compound  space group  functional  energy above the lowest-energy combination of other phases [meV/atom]
BrF₃ (bromine trifluoride)  #19  r2SCAN+rVV10  7